Task: estimate the PBEsol result for the (1 1 0) surface of monoclinic Ag4SbSe4 [C2/m] (7.4 Å thick film).
Answer: surface formation energy 0.30 J/m²

Q: What does HSE06 give for the (110) surface of YTi2Rh3 [P4/mmm] (8.7 Å film) (remark: doubtful: it includes the strain energy of another functional's geometry)?
A: The surface formation energy is 1.67 J/m².